A (110) film of Na2HgO2 (about 7 Å thick) was studied in HSE, where its electron affinity (EA) equals 2.45 eV.
V_{Zr}⁰ in zirconium sulfocarbide MAX phase in P6₃/mmc (32-atom simulation cell, with respect to the elemental phases) was studied in GGA-PBEsol, where its E_f equals 5.16 eV.
Rb_{Ba}⁰ (site 1 of 2) in Ba₆KRb in P6̄m2 (supercell size: 24 atoms) was studied in r²SCAN, where its average outward movement of the atoms coordinating the defect site equals 0.038 Å and its displacement d_max of the most displaced host atom equals 0.136 Å.
B₃AlN₄(112̄0) surface in P3m1 (t_film = 6.7 Å) was studied in HSE06@PBE, where its electron affinity (EA) equals 2.72 eV.
Within GGA-PBEsol, RuAsP in Pmn2₁ is found to have a theoretical minimum direct band gap of 0.845 eV.
Within GGA-PBEsol, the (101̄0) surface plane of potassium hexafluororhodate(IV) in P3̄m1 (t_film = 14.8 Å) is found to have a DOS near EF (about ±0.2 eV) of 0.804 states/eV per atom, a spin polarization ratio near the Fermi energy of -97.87 % and a max. atomic spin moment ms of 0.535 μ_B.
Ni₂BaP₂(100) surface in I4/mmm (t_film = 5.9 Å) was studied in LDA, where its theoretical electronic band gap equals 0.00 eV. As measured, bulk Ni2BaP2 (122 type, I4/mmm) has a band gap of 0 eV (a metal, no gap).
Within Stillinger-Weber (force field), Zn₂CdS₂Se in Imm2 is found to have a V/N of 22.3 Å3/atom.
V substituting for Ti (site 1 of 2) in HfZrTi2S8 in P2/m (1 in 4) was studied in mBJ, where its M_tot per cell equals 1 μ_B and its max. atomic spin moment ms equals 0.891 μ_B.
Zr₂HfN₄ in I4̄2d was studied in r²SCAN (remark: doubtful), where its hole eff. mass (directional harmonic avg.) equals 1.243 m_e.
B1 columbium carbide(001) surface (t_film = 6.7 Å) was studied in GGA-PBEsol, where its DOS near EF (about ±0.2 eV) equals 0.380 states/eV per atom.
CaF2-type nickel disilicide was studied in WC, where its DOS near EF (about ±0.4 eV) equals 0.292 states/eV per atom.
PtSrSb₃ in Fmm2 was studied in GGA-PBE, where its DOS near EF (about ±0.4 eV) equals 0.480 states/eV per atom and its highest Γ-point phonon frequency of the simulation cell equals 151.1 1/cm.
Within GGA-PBE, InSc₃N₄(112̄0) surface in R3̄m (t_film = 8.0 Å) is found to have a VBM depth below vacuum of 3.37 eV.
Within r²SCAN, elemental silicon(111) surface (18.8 Å layer with hydrogen surface passivation) is found to have a VBM depth below vacuum of 4.88 eV.
Within GGA-PBEsol, a (110) film of thallium monoiodide (thickness ~15 Å, Rb replacing the outermost Tl atoms) is found to have a theoretical minimum direct band gap of 2.190 eV.
A (001) film of CoP (about 11 Å thick, with As for the outermost P) was studied in GGA-PBEsol, where its electron work function equals 4.85 eV.
Within GGA-PBEsol, a sheet of In5GaTe6 is found to have an electron affinity (EA) of 3.84 eV.
Within AM05, Al_{Sn} (9-fold site) in Sn₅Na in P4̄2₁m (1 out of 20) (remark: doubtful: it includes the strain energy of another functional's geometry) is found to have a substitution energy E_sub of 0.58 eV.
wurtzite aluminium arsenide(101̄0) surface (t_film = 10.4 Å) was studied in revPBE (remark: doubtful: it includes the strain energy of another functional's geometry), where its surface energy per unit area equals 0.58 J/m^2.
Within SevenNet-0+D3(BJ) (machine-learned potential), Cs3SF in Pm-3m is found to have a highest Γ-point phonon frequency of the simulation cell of 252.4 1/cm.
Within SevenNet-l3i5 (machine-learned potential), Ta₄RbK₃O₁₂ in C2 is found to have a S-wave velocity of the polycrystalline material of 2.214 km/s and a θD from the mean sound velocity of 289.7 K.
zirconium cobalt trihydride(100) surface in Cmcm (t_film = 3.5 Å) was studied in GGA-PBE, where its DOS near EF (about ±0.2 eV) equals 0.365 states/eV per atom, its spin polarization ratio near the Fermi energy equals -2.06 % and its max. atomic spin moment ms equals 1.159 μ_B.
Within PBE+D3(BJ), Sn₂ReMoS₈ in Pmm2 is found to have a lattice parameter a of 3.297 Å, a lattice parameter b of 11.79 Å and a length of lattice vector c of 6.217 Å.